First-principles data

Calculations on monoclinic MgAlBF8 (Cm) with PBEsol+D3(BJ) yield a MgB2F8–MgAl2F8 mixing energy (C2/m endmembers as reference) of 10.56 meV per atom.